First-principles data

LiLa2TaO6 in P21/c, No. 14, electrons by HSE06 + spin-orbit coupling => Seebeck coefficient at 300 K (doping 1e+18 per cm³) -574 μV/K, Seebeck coefficient at 300 K (doping 1e+19 per cm³) -379 μV/K, Seebeck coefficient at 300 K (doping 1e+20 per cm³) -203 μV/K, Seebeck coefficient at 300 K (doping 1e+21 per cm³) -73 μV/K
C6H6AgBF4N4 in Pc, holes by HSE06 + spin-orbit coupling => Seebeck coefficient at 300 K (doping 1e+21 per cm³) 53 μV/K
Pb4TiO6 in Cc, No. 9, electrons by HSE06 + spin-orbit coupling => Seebeck coefficient at 300 K (doping 1e+21 per cm³) -37 μV/K
L-LiTa3O8, holes by HSE06 + spin-orbit coupling => Seebeck coefficient at 300 K (doping 1e+21 per cm³) 97 μV/K